{"formula": "Si4Ge3Sn", "sg": "#156", "case": "neutral vacancy on the Ge sublattice (next to 4 Ge), 32-atom supercell, referenced to the pure elements", "xc": "LAK", "remark": "doubtful: it includes the strain energy of another functional's geometry", "defect formation energy [eV]": 2.55}
{"formula": "InAlPSb", "sg": "Pmm2", "case": "neutral In-on-Al antisite, 32-atom cell, from the pure elements", "xc": "PET-OMat-S (machine-learned potential)", "defect formation energy [eV]": 0.38}
{"formula": "ZnCdSe2", "sg": "#115", "case": "neutral vacancy on the Se sublattice, 32-atom supercell at +3% equibiaxial strain parallel to (001), pure elements as reservoirs", "xc": "r2SCAN+rVV10", "remark": "doubtful: it includes the strain energy of another functional's geometry", "defect formation energy [eV]": 3.06}
{"formula": "TiZr2HfO8", "sg": "#82", "case": "neutral vacancy on the O sublattice (3-fold site), 24-atom supercell, referenced to the pure elements", "xc": "DFT (PBE)", "remark": "doubtful: it includes the strain energy of another functional's geometry", "defect formation energy [eV]": 5.53}